Computed values

* C15b Cu4MgSn: r2SCAN shear modulus 64 GPa, Young's modulus 162 GPa
* cubic N3OTi3 [No. 217]: r2SCAN, harmonic lowest optical phonon at Γ (negative if imaginary) by r2SCAN 96 cm⁻¹, highest phonon at Γ without the LO shift by r2SCAN 650 cm⁻¹, lowest phonon among the waves that double the cell (negative if imaginary) by r2SCAN 88 cm⁻¹, most imaginary phonon (negative, or 0 if there is none) by r2SCAN 0 cm⁻¹, top of the phonon spectrum by r2SCAN 683 cm⁻¹, mean phonon frequency by r2SCAN 402 cm⁻¹
* hexagonal Hf2IrMn3 [No. 194], gap: HSE06, wavelength: 365, period: 100, width: 30, height: 150: r2SCAN, with independent particles film's refractive index n at 365 nm 2.67, film's extinction coefficient k at 365 nm 2.87
* rhombohedral Lu6O12U [No. 148]: HSE06 calculated band gap 3.61 eV
* ilmenite-type BiNaO3: r2SCAN+U density 6.49 g/cm³, energy above competing phases -32 meV/atom; vs observed: density 6.5 g/cm³ (given as relative density)
* cubic Cu6MoO8 [No. 200]: r2SCAN volume 10.7 Å³/atom
* α-Ga2O3: r2SCAN lattice thermal conductivity along a at 300 K by the Boltzmann equation in r2SCAN 14.13 W/(m K), lattice thermal conductivity along b at 300 K by the Boltzmann equation in r2SCAN 14.13 W/(m K), lattice thermal conductivity along c at 300 K by the Boltzmann equation in r2SCAN 16.86 W/(m K), free path beyond which half of the heat is carried at 300 K by the Boltzmann equation in r2SCAN 56.7 nm, mean lattice thermal conductivity with one isotope of each element at 300 K by the Boltzmann equation in r2SCAN 15.16 W/(m K), share of the heat-carrying phonons' scattering that is by four-phonon collisions at 300 K by the Boltzmann equation in r2SCAN 5.0 %; vs observed: Ga2O3 (β, C2/m): thermal conductivity 21 W/(m K)
* orthorhombic GePd2Sm [No. 62]: r2SCAN bulk modulus 122 GPa